## triclinic calcium iron oxide Ca4Fe9O17 [P1]
r2SCAN+U results
calculated bandgap energy: 0.34 eV